Calculated properties

Formula, Symmetry, Case, measured, Functional, Result
Sc2InGaO6, R3, "neutral O vacancy (site 1 of 2), 40-atom cell", -, PBE, computed widest gap near the Fermi level 2.185 eV; computed gap between filled and empty levels 2.185 eV
Ga6N3P2As, P1, "neutral Ga vacancy (site 1 of 6), 24-atom cell, from the pure elements", -, PET-OMAD-S (machine-learned potential), defect formation energy 1.7 eV
epsilon-Ti2N(100) surface, "P42/mnm, no. 136", film 7.4 angstroms in thickness, -, PET-MAD-S 1.6 (machine-learned potential), surface energy 2.9 J/m²
Fe3Co2Ni(010) surface, "Cmmm, no. 65", film 11.7 angstroms in thickness, -, PBE, work function 4.7 eV
AgCuSn(001) surface, "I4/mmm, no. 139", film 19.2 angstroms in thickness, -, LDA, computed band gap 0.0 eV
alpha-quartz GeO2(0001) surface, -, film 5.8 angstroms in thickness, "bulk GeO2 (hexagonal, quartz type, P3121): band gap 6.6 eV", PBEsol, computed smallest direct gap 1.847 eV
ordered Mg0.5Zn0.5O, "P3m1, no. 156", "Sn-on-Zn substitution (site 3 of 4), site fraction 1/12", "Mg0.5Zn0.5O (alloy): band gap 4.5 eV (film, metastable solid solution)", HSE06@PBE, computed widest gap near the Fermi level 2.007 eV; computed gap between filled and empty levels 2.007 eV
cinnabar CdTe(10-10) surface, -, film 17.0 angstroms in thickness, -, PBEsol, mean distance to the nearest neighbour 2.758 Å; distance between the film's outermost nuclei 16.70 Å; shortest distance between two atoms 2.694 Å
YAlN2, "R-3m, no. 166", "Mg-on-Y substitution, site fraction 1/7", -, r²SCAN, lattice constant a 3.169 Å; lattice constant c 15.35 Å; mean distance from the doped site to its 6 nearest neighbours 2.286 Å; change in volume per atom -2.453 %
CoTe2, "P-3m1, no. 164", "freestanding sheet, number of layers: 1", -, PBE, density of states within about 0.2 eV of the Fermi level 0.679 states/eV per atom
NiCo2SiGe, P-6m2, "Cu substituting for Ni, under +1.5% of biaxial strain in the (0001) plane (on the ordered crystal's own axes), 1 in 6", -, MACE-MPA-0 (machine-learned potential), substitution energy 0.9 eV
TiMo(010) surface, "Cmmm, no. 65", film 11.6 angstroms in thickness, -, WC, density of states within about 0.2 eV of the Fermi level 1.237 states/eV per atom